Computed values

According to N12, rhombohedral CGaMo2 in R3m, No. 160 (remark: doubtful: it includes the strain energy of another functional's geometry) has a ΔHf of -0.27 eV/atom.
At the DFT-HSE06 level, monoclinic Ba4Ge2O in P21/m, No. 11 shows a ΔHf of -1.08 eV/atom.